First-principles data

When a thin (010)-oriented layer of La2OS2 (slab thickness of about 8 Å, indexed in the ordered cell, S atoms nearest the surface replaced with Te) is calculated with r²SCAN, the ionization energy is 4.4 eV. We ran PBEsol on the (110) surface of PbSbO2I in No. 11 (thickness t = 11.0 Å) and found that its ionization energy is 5.9 eV. When the (11-20) surface of ScCuOS in No. 166 (thickness t = 9.0 Å) is calculated with r²SCAN+rVV10, the ionization energy is 4.9 eV. We ran r²SCAN on the (100) surface of Li2ZnSiS4 in No. 82 (thickness t = 8.3 Å) and found that its ionization energy is 6.5 eV. When a neutral tellurium-on-selenium antisite defect (Te_Se) (next to 3 Sb) in a sheet of BiSbTe2Se (20-atom host supercell) is calculated with r²SCAN (remark: doubtful), the ionization energy is 5.3 eV. We ran LAK on the (110) surface of FrAt (francium astatide) in No. 221 (thickness t = 16.5 Å) and found that its ionization energy is 4.9 eV. We ran HISS on the (110) surface of Rb2Cd2SSe2 in C2/m (8.1 Å film) and found that its ionization energy is 5.1 eV. When the (100) surface of MgPb4Se5 (magnesium lead selenide) in No. 12 (thickness t = 12.2 Å) is calculated with r²SCAN, the ionization energy is 4.5 eV. When a sheet of TlCdF2Br in P4mm (1 layer) is calculated with EV93 (remark: doubtful), the ionization energy is 2.3 eV. When the (100) surface of In2AlAs3 in C2 (12.6 Å film) is calculated with PBEsol, the ionization energy is 5.1 eV. We ran WC on the (11-20) surface of HgInPSe in No. 160 (thickness t = 12.6 Å) and found that its ionization energy is 5.2 eV. When the (010) surface of Al2PN in No. 8 (thickness t = 15.6 Å) is calculated with PBEsol+D3, the ionization energy is 5.4 eV.